First-principles data

monoclinic CuMgO₂ (C2/m) (double counting: following, bands: pbesol, kelvin: 600) was studied in PBEsol+DMFT at 600 K, paramagnetic, where its largest long-time local moment (z component, paramagnetic DMFT) equals 0.88 Bohr magnetons and its maximum DMFT instantaneous local moment √⟨m_z²⟩ equals 0.95 Bohr magnetons.
Within r2SCAN+rVV10, pyrite-type FeSe₂ is found to have a calculated density of 7.48 g/cm3, an energy relative to competing phases of 26 meV atom⁻¹ and a cohesive energy of 3.76 eV per atom. Measurements on it find a density of 7.34 g/cm³ (dzharkenite, pyrite type, from X-ray cell).